Task: estimate the HSE06 result for tetragonal AgRuAu₂ (space group I4̄m2).
Answer: electronic density of states near the Fermi level (within about 0.2 eV) 0.462 states/eV per atom, spin polarization ratio near the Fermi energy -56.79 %, G_VRH 31.42 GPa, E_Hill 87.69 GPa, single-crystal elastic constant C11 158.8 GPa and single-crystal elastic constant C12 138.0 GPa

Task: estimate the WC result for tetragonal Zr₄NiPd (space group I422).
Answer: electronic density of states near the Fermi level (within about 0.2 eV) 1.168 states/eV per atom

Task: estimate the OFR2 result for hexagonal TiAg₂ (space group P6/mmm).
Answer: electronic density of states near the Fermi level (within about 0.2 eV) 0.844 states/eV per atom and avg. Fermi velocity vF 3.806 10⁵ m/s

Q: What does HSE06 give for rhombohedral W₄Ru₃ (space group R3m) (on the lattice of W4Mo3)?
A: The electronic density of states near the Fermi level (within about 0.2 eV) is 0.525 states/eV per atom.

Task: estimate the HSE03 result for cubic Mo₆AlSi (space group Pm3̄).
Answer: electronic density of states near the Fermi level (within about 0.2 eV) 0.399 states/eV per atom

Q: What does PBEsol give for hexagonal Mg₃Ir₂RhIn₃ (space group P6̄2m)?
A: The electronic density of states near the Fermi level (within about 0.2 eV) is 0.464 states/eV per atom, the G_VRH is 45.87 GPa, the E_Hill is 122.1 GPa, the single-crystal elastic constant C11 is 203.6 GPa, the single-crystal elastic constant C12 is 99.79 GPa and the single-crystal elastic constant C13 is 79.00 GPa.

Q: What does vdW-DF-cx give for trigonal TiMoSSe₃ (space group P3m1) (+1.6% biaxial strain in the (0001) plane)?
A: The electronic density of states near the Fermi level (within about 0.2 eV) is 0.391 states/eV per atom.

Q: What does LDA give for Ru2Si (space group Fm-3m)?
A: The electronic density of states near the Fermi level (within about 0.2 eV) is 1.068 states/eV per atom and the avg. Fermi velocity vF is 5.131 10⁵ m/s.

Q: What does r2SCAN give for cubic HfAuCu₄ (space group F4̄3m) (+1% biaxial strain in the (001) plane)?
A: The electronic density of states near the Fermi level (within about 0.2 eV) is 0.494 states/eV per atom, the strain-induced change in total energy is 2.340 meV/atom and the mean in-plane stress σ∥ (positive = tensile) is 2.674 GPa.

Task: estimate the LDA result for orthorhombic RhPt₅ (space group Cmmm) (+3% biaxial strain in the (010) plane, other dimensions held).
Answer: electronic density of states near the Fermi level (within about 0.2 eV) 2.049 states/eV per atom

Task: estimate the r2SCAN result for cubic SrZn₂In (space group F4̄3m).
Answer: electronic density of states near the Fermi level (within about 0.2 eV) 0.331 states/eV per atom, direction-averaged Drude plasma frequency 6.385 eV and directionally averaged resistivity–mean free path product 13.10 10⁻¹⁶ Ω m²

Task: estimate the LAK result for Heusler TaNi₂Al.
Answer: electronic density of states near the Fermi level (within about 0.2 eV) 0.561 states/eV per atom and avg. Fermi velocity vF 3.671 10⁵ m/s

Task: estimate the HSE06 result for Nb2TiMo (space group Fm-3m).
Answer: electronic density of states near the Fermi level (within about 0.2 eV) 1.227 states/eV per atom and avg. Fermi velocity vF 5.241 10⁵ m/s

Task: estimate the r2SCAN result for Zr2Zn2Ag2InAl (space group P-4m2).
Answer: electronic density of states near the Fermi level (within about 0.2 eV) 0.357 states/eV per atom

Q: What does PBEsol+SOC give for Mg3Cu2In (space group P4/mmm)?
A: The electronic density of states near the Fermi level (within about 0.2 eV) is 0.300 states/eV per atom.

Task: estimate the r2SCAN result for cubic Hf₄O (space group Pm3̄m).
Answer: electronic density of states near the Fermi level (within about 0.2 eV) 0.645 states/eV per atom, direction-averaged Drude plasma frequency 4.576 eV and directionally averaged resistivity–mean free path product 11.94 10⁻¹⁶ Ω m²

Task: estimate the r2SCAN result for rhombohedral In₄NPAs₂ (space group R3m).
Answer: electronic density of states near the Fermi level (within about 0.2 eV) 0.079 states/eV per atom

Q: What does r²SCAN+SOC give for HfTiAu (space group P4/nmm)?
A: The electronic density of states near the Fermi level (within about 0.2 eV) is 0.392 states/eV per atom.

Task: estimate the HLE17 result for monoclinic SnTi₂Te₆ (space group C2/m) (remark: doubtful).
Answer: electronic density of states near the Fermi level (within about 0.2 eV) 0.458 states/eV per atom

Q: What does optB88-vdW give for orthorhombic CoPtAl₂ (space group Pmc2₁)?
A: The electronic density of states near the Fermi level (within about 0.2 eV) is 0.617 states/eV per atom.

Task: estimate the r2SCAN result for cubic Cu₂Sn (space group Fm3̄m).
Answer: electronic density of states near the Fermi level (within about 0.2 eV) 0.373 states/eV per atom and avg. Fermi velocity vF 11.42 10⁵ m/s

Task: estimate the HISS result for orthorhombic Zr₂ZnIn (space group Pmmm).
Answer: electronic density of states near the Fermi level (within about 0.2 eV) 0.547 states/eV per atom, avg. Fermi velocity vF 4.349 10⁵ m/s, G_VRH 48.25 GPa, E_Hill 125.6 GPa, νH 0.301 and polycrystalline longitudinal sound velocity 4.768 km/s

Q: What does r²SCAN+rVV10 give for tetragonal TiNbAgAl₅ (space group P4/mmm)?
A: The electronic density of states near the Fermi level (within about 0.2 eV) is 0.704 states/eV per atom.

Task: estimate the r2SCAN result for tetragonal SrCuPF (space group P4/nmm) (on the lattice of SrCuAsF).
Answer: electronic density of states near the Fermi level (within about 0.2 eV) 0.344 states/eV per atom

Task: estimate the PBEsol result for tetragonal MoRu₂Ni₂ (space group I4mm) (+1.5% shear strain between [001] and [110]).
Answer: electronic density of states near the Fermi level (within about 0.2 eV) 1.177 states/eV per atom, strain-induced change in total energy 1.609 meV/atom and shear stress σs 2.724 GPa

Task: estimate the PBEsol result for TaCo2B2 (space group I4/mmm) (-0.75% biaxial strain in the (110) plane).
Answer: electronic density of states near the Fermi level (within about 0.2 eV) 0.579 states/eV per atom, strain-induced change in total energy 2.340 meV/atom and mean in-plane stress σ∥ (positive = tensile) -5.510 GPa

Q: What does BLYP give for tetragonal Pd₂AgZn (space group P4/mmm) (on the lattice of Au2AgZn)?
A: The electronic density of states near the Fermi level (within about 0.2 eV) is 0.253 states/eV per atom.

Task: estimate the r2SCAN result for hexagonal AgLaSn (space group P6₃/mmc) (on the lattice of MgLaSn).
Answer: electronic density of states near the Fermi level (within about 0.2 eV) 0.367 states/eV per atom, direction-averaged Drude plasma frequency 2.413 eV, Drude ħω_p (ab-plane component) 2.659 eV, Drude plasma frequency for light polarized along c 1.826 eV, directionally averaged resistivity–mean free path product 39.72 10⁻¹⁶ Ω m² and basal-plane ρλ 35.19 10⁻¹⁶ Ω m²

Q: What does PBEsol give for LaIrPt (space group Imma)?
A: The electronic density of states near the Fermi level (within about 0.2 eV) is 0.660 states/eV per atom, the G_VRH is 73.32 GPa, the E_Hill is 193.8 GPa, the direction-averaged Drude plasma frequency is 3.766 eV, the directionally averaged resistivity–mean free path product is 14.38 10⁻¹⁶ Ω m² and the νH is 0.321.

Task: estimate the HSE06 result for AgCu2Sn4 (space group R-3m) (remark: doubtful).
Answer: electronic density of states near the Fermi level (within about 0.2 eV) 0.350 states/eV per atom

Q: What does r2SCAN give for rhombohedral MgSn₄Se₅ (space group R3̄m) (-0.5% biaxial strain in the (0001) plane)?
A: The electronic density of states near the Fermi level (within about 0.2 eV) is 0.028 states/eV per atom, the strain-induced change in total energy is 0.349 meV/atom and the mean in-plane stress σ∥ (positive = tensile) is -0.418 GPa.

Task: estimate the r²SCAN-L result for tetragonal CaV₂Ga₄ (space group I4/mmm).
Answer: electronic density of states near the Fermi level (within about 0.2 eV) 0.646 states/eV per atom